DFT results

Crystal & System & Theory & Remark & Initial-state contribution to the O 1s binding energy shift from the average over O atoms in the defect-free film [eV] & Initial-state ΔBE(O 1s) vs. the same atom without the defect [eV] \\
\hline
amorphous In-Ga-Zn oxide (In:Ga:Zn = 4:1:1) & O atom (bonded to 4 In; to 3 In without the defect; 3.37 Å from the defect) at interstitial H (charge -1; as a hydroxyl; nearest metals In at 2.5 Å, In at 2.7 Å, In at 2.8 Å, In at 3.2 Å and In at 3.3 Å) & r²SCAN & not checked against measurements; a learned potential made the glass; metals trap two of the electrons, and in HSE06 such forms are almost never as stable as charge +1; includes a lasting rearrangement of the glass; without the cell's charged background, about 0.2 eV higher per unit of positive charge; with the core hole its sign may differ & 0.04 & -0.05 \\
indium gallium oxide (amorphous, 1 In per 2 Ga) & O atom (bonded to 1 In and 2 Ga; 2.92 Å from the defect) at an O vacancy (charge +2; the missing O was bonded to 2 In and 1 Ga; nearest metals Ga at 2.2 Å, In at 2.5 Å, Ga at 2.5 Å, In at 2.9 Å and In at 3.5 Å) & r²SCAN & not checked against measurements; a learned potential made the glass; without the cell's charged background, about 0.2 eV higher per unit of positive charge; with the core hole its sign may differ & -0.31 & 0.26 \\
amorphous oxide with a metal composition of In:Ga:Zn = 1:4:1 & O atom (bonded to 2 In, 1 Ga and 1 Zn; 3.15 Å from the defect) at interstitial H (charge -1; as a hydroxyl; nearest metals Ga at 2.4 Å, Ga at 2.6 Å, Zn at 2.7 Å, Ga at 2.8 Å and In at 3.0 Å) & r²SCAN & not checked against measurements; a learned potential made the glass; it may ionize in a larger cell; metals trap two of the electrons, and in HSE06 such forms are almost never as stable as charge +1; without the cell's charged background, about 0.2 eV higher per unit of positive charge; with the core hole its sign may differ & 0.37 & 0.01 \\
amorphous In-Ga-Zn oxide (In:Ga:Zn = 2:1:3) & O atom (bonded to 1 Ga and 2 Zn; 2.88 Å from the defect) at an O vacancy (charge 0; the missing O was bonded to 1 Ga and 3 Zn; nearest metals Ga at 1.6 Å, Zn at 1.7 Å, Zn at 1.9 Å, Zn at 2.4 Å and Zn at 3.4 Å) & r²SCAN & not checked against measurements; a learned potential made the glass; with the core hole its sign may differ & -0.26 & -0.10 \\
indium zinc oxide (amorphous, 5 In per 1 Zn) & O atom (bonded to 2 In and 1 Zn; 2.70 Å from the defect) at two interstitial H from a split H2 (charge 0; as one H on metal and a hydroxyl; the metals nearest to either H are In at 1.8 Å, Zn at 2.3 Å, Zn at 2.4 Å, In at 2.8 Å and In at 2.8 Å) & r²SCAN & not checked against measurements; a learned potential made the glass; with the core hole its sign may differ & -0.21 & -0.13 \\
amorphous oxide with a metal composition of In:Ga:Zn = 5:1:6 & O atom (bonded to 2 In and 1 Zn; to 3 In and 1 Zn without the defect; 3.37 Å from the defect) at interstitial H (charge +1; as a hydroxyl; nearest metals In at 2.6 Å, In at 2.6 Å, Zn at 2.7 Å, Zn at 2.7 Å and In at 3.0 Å) & r²SCAN & not checked against measurements; a learned potential made the glass; without the cell's charged background, about 0.2 eV higher per unit of positive charge; with the core hole its sign may differ & -0.10 & -0.18 \\
gallium zinc oxide (amorphous, 1 Ga per 5 Zn) & O atom (bonded to 1 Ga and 2 Zn; to 1 Ga and 3 Zn without the defect; 2.84 Å from the defect) at an O vacancy (charge 0; the missing O was bonded to 1 Ga and 3 Zn; nearest metals Zn at 1.6 Å, Ga at 1.6 Å, Zn at 2.4 Å, Zn at 2.4 Å and Ga at 3.2 Å) & r²SCAN & not checked against measurements; a learned potential made the glass; with the core hole its sign may differ & 0.07 & -0.10 \\
indium gallium oxide (amorphous, 3 In per 1 Ga) & O atom (bonded to 3 In and 1 Ga; 3.41 Å from the defect) at interstitial H (charge +1; as a hydroxyl; nearest metals Ga at 2.4 Å, In at 2.6 Å, In at 2.7 Å, In at 3.4 Å and In at 3.6 Å) & r²SCAN & not checked against measurements; a learned potential made the glass; without the cell's charged background, about 0.2 eV higher per unit of positive charge; with the core hole its sign may differ & 0.07 & 0.14 \\
gallium zinc oxide (amorphous, 5 Ga per 1 Zn) & O atom (bonded to 2 Ga and 1 Zn; 3.74 Å from the defect) at interstitial H (charge -1; as a hydroxyl; nearest metals Zn at 2.2 Å, Ga at 2.6 Å, Ga at 2.7 Å, Ga at 2.8 Å and Ga at 2.9 Å) & r²SCAN & not checked against measurements; a learned potential made the glass; metals trap two of the electrons; includes a lasting rearrangement of the glass; without the cell's charged background, about 0.2 eV higher per unit of positive charge; with the core hole its sign may differ & -0.35 & -0.28 \\
indium zinc oxide (amorphous, 2 In per 1 Zn) & O atom (bonded to 2 In and 1 Zn; 3.69 Å from the defect) at an O vacancy holding one H (charge +1; as H on metal; the missing O was bonded to 2 In and 2 Zn; nearest metals Zn at 2.2 Å, Zn at 2.3 Å, In at 2.3 Å, In at 2.6 Å and In at 3.0 Å) & r²SCAN & not checked against measurements; a learned potential made the glass; without the cell's charged background, about 0.2 eV higher per unit of positive charge; with the core hole its sign may differ & -0.08 & 0.04 \\
amorphous oxide with a metal composition of In:Ga:Zn = 3:2:1 & O atom (bonded to 3 In; 2.94 Å from the defect) at an O vacancy holding two H (charge +2; as one H on metal and a hydroxyl; the missing O was bonded to 2 In and 2 Ga; nearest metals Ga at 1.7 Å, In at 2.3 Å, In at 2.4 Å, Ga at 2.6 Å and In at 3.5 Å) & r²SCAN & not checked against measurements; a learned potential made the glass; without the cell's charged background, about 0.2 eV higher per unit of positive charge; with the core hole its sign may differ & -0.01 & 0.20 \\
indium gallium oxide (amorphous, 1 In per 5 Ga) & O atom (bonded to 1 In and 2 Ga; 2.98 Å from the defect) at an O vacancy holding two H (charge 0; as two H on metals; the missing O was bonded to 1 In and 2 Ga; nearest metals Ga at 2.0 Å, In at 2.0 Å, Ga at 2.4 Å, Ga at 3.0 Å and Ga at 3.2 Å) & r²SCAN & not checked against measurements; a learned potential made the glass; with the core hole its sign may differ & 0.34 & 0.00 \\
indium zinc oxide (amorphous, 1 In per 1 Zn) & O atom (bonded to 2 In and 1 Zn; 3.63 Å from the defect) at an O vacancy holding two H (charge 0; as two H on metals; the missing O was bonded to 3 In; nearest metals In at 1.9 Å, In at 2.3 Å, In at 2.4 Å, Zn at 3.2 Å and Zn at 3.3 Å) & r²SCAN & not checked against measurements; a learned potential made the glass; includes a lasting rearrangement of the glass; with the core hole its sign may differ & 0.10 & 0.03 \\
amorphous Ga-Zn oxide (Ga:Zn = 2:1) & O atom (bonded to 2 Ga and 1 Zn; to 2 Ga without the defect; 3.27 Å from the defect) at interstitial H (charge +1; as a hydroxyl; nearest metals Ga at 2.3 Å, Ga at 2.4 Å, Ga at 2.6 Å, Ga at 3.3 Å and Ga at 3.3 Å) & r²SCAN & not checked against measurements; a learned potential made the glass; without the cell's charged background, about 0.2 eV higher per unit of positive charge; with the core hole its sign may differ & -0.47 & 0.28 \\
amorphous oxide with a metal composition of In:Ga:Zn = 2:1:2 & O atom (bonded to 3 In; 3.34 Å from the defect) at an O vacancy (charge +2; the missing O was bonded to 2 In and 1 Ga; nearest metals Ga at 2.0 Å, In at 2.2 Å, In at 2.5 Å, Ga at 3.3 Å and Zn at 3.6 Å) & r²SCAN & not checked against measurements; a learned potential made the glass; includes a lasting rearrangement of the glass; without the cell's charged background, about 0.2 eV higher per unit of positive charge; with the core hole its sign may differ & 0.07 & 0.40 \\
amorphous oxide with a metal composition of In:Ga:Zn = 5:1:3 & O atom (bonded to 3 In and 1 Zn; 3.65 Å from the defect) at interstitial H (charge -1; as H on metal; nearest metals Zn at 1.7 Å, Zn at 1.9 Å, In at 2.3 Å, Ga at 2.4 Å and Zn at 3.1 Å) & r²SCAN & not checked against measurements; a learned potential made the glass; usually not the lowest form at this charge; without the cell's charged background, about 0.2 eV higher per unit of positive charge; with the core hole its sign may differ & -0.11 & 0.00 \\
amorphous oxide with a metal composition of In:Ga:Zn = 3:1:1 & O atom (bonded to 2 In and 2 Ga; to 2 In and 1 Ga without the defect; 3.16 Å from the defect) at interstitial H (charge +1; as a hydroxyl; nearest metals Zn at 2.3 Å, In at 2.6 Å, In at 2.6 Å, In at 2.6 Å and In at 3.0 Å) & r²SCAN & not checked against measurements; a learned potential made the glass; the structure isn't a minimum in HSE06; includes a lasting rearrangement of the glass; without the cell's charged background, about 0.2 eV higher per unit of positive charge; with the core hole its sign may differ & 0.31 & 0.65 \\
amorphous oxide with a metal composition of In:Ga:Zn = 4:2:3 & O atom (bonded to 2 In and 2 Zn; 3.57 Å from the defect) at an O vacancy with one H 3.4 Å away (charge -1; as H on metal; the missing O was bonded to 1 In, 1 Ga and 2 Zn; the metals nearest to the vacant site are In at 1.4 Å, In at 2.1 Å, In at 2.1 Å, Zn at 3.0 Å and Ga at 3.4 Å) & r²SCAN & not checked against measurements; a learned potential made the glass; metals trap two of the electrons, and in HSE06 such forms are almost never as stable as charge +1; without the cell's charged background, about 0.2 eV higher per unit of positive charge; with the core hole its sign may differ & 0.03 & -0.23 \\
indium gallium oxide (amorphous, 2 In per 1 Ga) & O atom (neighbours Ga at 1.93 Å (which has 5 O), In at 2.13 Å (5 O), In at 2.14 Å (5 O); 2.8 Å from the defect) at an O vacancy (charge 0; the missing O was bonded to 2 In and 1 Ga; nearest metals Ga at 1.7 Å, In at 1.9 Å, In at 2.4 Å, In at 3.0 Å and Ga at 3.1 Å) & r²SCAN & not checked against measurements; a learned potential made the glass; with the core hole its sign may differ & -0.14 & 0.41 \\
amorphous Ga2O3 & O atom (bonded to 3 Ga; 3.50 Å from the defect) at an O vacancy (charge +2; the missing O was bonded to 3 Ga; nearest metals Ga at 1.8 Å, Ga at 2.5 Å, Ga at 2.5 Å, Ga at 2.5 Å and Ga at 3.1 Å) & r²SCAN & not checked against measurements; a learned potential made the glass; includes a lasting rearrangement of the glass; without the cell's charged background, about 0.2 eV higher per unit of positive charge; with the core hole its sign may differ & 0.22 & 0.10 \\
amorphous oxide with a metal composition of In:Ga:Zn = 1:3:6 & O atom (bonded to 1 Ga and 2 Zn; 3.93 Å from the defect) at an O vacancy with one H 2.9 Å away (charge -1; as H on metal; the missing O was bonded to 1 Ga and 2 Zn; the metals nearest to the vacant site are Ga at 1.5 Å, Zn at 1.7 Å, Zn at 1.8 Å, Zn at 2.7 Å and Ga at 3.3 Å) & r²SCAN & not checked against measurements; a learned potential made the glass; metals trap two of the electrons, and in HSE06 such forms are almost never as stable as charge +1; without the cell's charged background, about 0.2 eV higher per unit of positive charge; with the core hole its sign may differ & 0.17 & -0.16 \\
gallium zinc oxide (amorphous, 1 Ga per 2 Zn) & O atom (bonded to 1 Ga and 3 Zn; 3.79 Å from the defect) at an O vacancy (charge +2; the missing O was bonded to 2 Ga and 2 Zn; nearest metals Zn at 2.1 Å, Ga at 2.5 Å, Ga at 2.6 Å, Ga at 2.6 Å and Zn at 2.7 Å) & r²SCAN & not checked against measurements; a learned potential made the glass; without the cell's charged background, about 0.2 eV higher per unit of positive charge; with the core hole its sign may differ & 0.35 & 0.18 \\
a-InGaZnO4 (low density, 5.24 g/cc) & O atom (bonded to 2 Ga and 1 Zn; 3.48 Å from the defect) at an O vacancy (charge +2; the missing O was bonded to 1 In, 1 Ga and 1 Zn; nearest metals Zn at 1.8 Å, In at 2.3 Å, Ga at 2.5 Å, Ga at 3.5 Å and In at 4.0 Å) & r²SCAN & not checked against measurements; a learned potential made the glass; includes a lasting rearrangement of the glass; without the cell's charged background, about 0.2 eV higher per unit of positive charge; with the core hole its sign may differ & 0.48 & 0.16 \\
indium gallium oxide (amorphous, 1 In per 1 Ga) & O atom (bonded to 2 In and 1 Ga; 3.81 Å from the defect) at interstitial H (charge -1; as H on metal; nearest metals Ga at 1.5 Å, Ga at 2.6 Å, Ga at 2.9 Å, In at 2.9 Å and Ga at 3.0 Å) & r²SCAN & not checked against measurements; a learned potential made the glass; usually not the lowest form at this charge; includes a lasting rearrangement of the glass; without the cell's charged background, about 0.2 eV higher per unit of positive charge; with the core hole its sign may differ & -0.72 & -0.48 \\
amorphous oxide with a metal composition of In:Ga:Zn = 1:2:1 & O atom (bonded to 2 In and 2 Ga; 3.63 Å from the defect) at an O vacancy (charge +2; the missing O was bonded to 2 In, 1 Ga and 1 Zn; nearest metals In at 2.3 Å, In at 2.5 Å, Ga at 2.5 Å, Zn at 2.5 Å and In at 3.3 Å) & r²SCAN & not checked against measurements; a learned potential made the glass; without the cell's charged background, about 0.2 eV higher per unit of positive charge; with the core hole its sign may differ & 0.19 & 0.06 \\
indium zinc oxide (amorphous, 1 In per 3 Zn) & O atom (bonded to 1 In and 3 Zn; 3.89 Å from the defect) at an O vacancy (charge +2; the missing O was bonded to 1 In and 3 Zn; nearest metals Zn at 2.3 Å, In at 2.3 Å, Zn at 2.6 Å, Zn at 2.7 Å and Zn at 2.7 Å) & r²SCAN & not checked against measurements; a learned potential made the glass; without the cell's charged background, about 0.2 eV higher per unit of positive charge; with the core hole its sign may differ & 0.02 & 0.24 \\
indium zinc oxide (amorphous, 1 In per 2 Zn) & O atom (bonded to 3 In and 1 Zn; 2.37 Å from the defect) at an O vacancy with two H 4.1 and 4.2 Å away (charge 0; as two H on metals; the missing O was bonded to 4 In; the metals nearest to the vacant site are In at 2.3 Å, In at 2.6 Å, In at 2.6 Å, In at 2.8 Å and Zn at 3.0 Å) & r²SCAN & not checked against measurements; a learned potential made the glass; with the core hole its sign may differ & 0.21 & 0.41 \\
amorphous oxide with a metal composition of In:Ga:Zn = 1:3:2 & O atom (bonded to 1 In, 1 Ga and 2 Zn; 3.92 Å from the defect) at an O vacancy holding two H (charge 0; as two H on metals; the missing O was bonded to 2 Ga and 2 Zn; nearest metals Zn at 1.9 Å, Ga at 2.0 Å, Ga at 2.1 Å, Zn at 2.4 Å and Zn at 3.4 Å) & r²SCAN & not checked against measurements; a learned potential made the glass; with the core hole its sign may differ & 0.02 & -0.04 \\
indium zinc oxide (amorphous, 1 In per 5 Zn) & O atom (bonded to 1 In and 3 Zn; 3.63 Å from the defect) at interstitial H (charge -1; as a hydroxyl; nearest metals Zn at 2.4 Å, Zn at 2.4 Å, Zn at 2.5 Å, Zn at 2.6 Å and Zn at 2.6 Å) & r²SCAN & not checked against measurements; a learned potential made the glass; it may ionize in a larger cell; metals trap two of the electrons, and in HSE06 such forms are almost never as stable as charge +1; includes a lasting rearrangement of the glass; without the cell's charged background, about 0.2 eV higher per unit of positive charge; with the core hole its sign may differ & -0.08 & -0.39 \\
amorphous oxide with a metal composition of In:Ga:Zn = 2:3:1 & O atom (bonded to 3 In; to 4 In without the defect; 3.41 Å from the defect) at an O vacancy (charge 0; the missing O was bonded to 1 In and 2 Ga; nearest metals Ga at 1.6 Å, In at 1.7 Å, Ga at 2.8 Å, Ga at 3.2 Å and Ga at 3.6 Å) & r²SCAN & not checked against measurements; a learned potential made the glass; includes a lasting rearrangement of the glass; with the core hole its sign may differ & -0.37 & -0.43 \\
amorphous In-Ga-Zn oxide (In:Ga:Zn = 1:1:2) & O atom (bonded to 2 Ga and 1 Zn; 2.51 Å from the defect) at interstitial H (charge -1; as H on metal; nearest metals Zn at 1.7 Å, Ga at 1.7 Å, Zn at 2.6 Å, Ga at 3.2 Å and In at 3.3 Å) & r²SCAN & not checked against measurements; a learned potential made the glass; usually not the lowest form at this charge; includes a lasting rearrangement of the glass; without the cell's charged background, about 0.2 eV higher per unit of positive charge; with the core hole its sign may differ & -0.53 & -0.36 \\
amorphous oxide with a metal composition of In:Ga:Zn = 2:1:1 & O atom (bonded to 3 In and 1 Zn; 3.78 Å from the defect) at an O vacancy holding one H (charge -1; as H on metal; the missing O was bonded to 2 In and 1 Ga; nearest metals In at 2.0 Å, In at 2.1 Å, Ga at 2.1 Å, Zn at 2.7 Å and Zn at 3.2 Å) & r²SCAN & not checked against measurements; a learned potential made the glass; it may ionize in a larger cell; metals trap two of the electrons, and in HSE06 such forms are almost never as stable as charge +1; without the cell's charged background, about 0.2 eV higher per unit of positive charge; with the core hole its sign may differ & -0.14 & -0.16 \\